Computed values

## bcc metallic silver
r²SCAN results
mean magnitude of the group velocity on the Fermi surface: 14.29 10⁵ m/s
C$_{11}$: 94.21 GPa
C$_{12}$: 101.8 GPa
C$_{44}$: 58.49 GPa